Calculated properties

ordered Cs<sub>0.25</sub>K<sub>0.5</sub>Na<sub>0.25</sub> in P4/mmm was studied in SCAN (remark: doubtful: it includes the strain energy of another functional's geometry), where its E<sub>mix</sub> (ref. CsK<sub>3</sub> and CsNa<sub>3</sub>, both P4/mmm) equals 6.269 meV atom⁻¹.